DFT results

Compound	Symmetry	System	Theory	Lowest optical-branch frequency at the BZ center (negative for an imaginary mode) [cm^-1]
CdHgS4Zn2	P3m1	-1.2% biaxial strain in the (0001) plane	SevenNet-0 (machine-learned potential)	31.73
Cd7S5Se2	I-4m2	-	Stillinger-Weber (force field)	46.06
MgSiN2	P3m1	-	PET-OMAD-S (machine-learned potential)	196.6
marcasite-type ruthenium diarsenide	-	+1.5% uniaxial strain along [010], other dimensions held	DFT-r2SCAN	133.2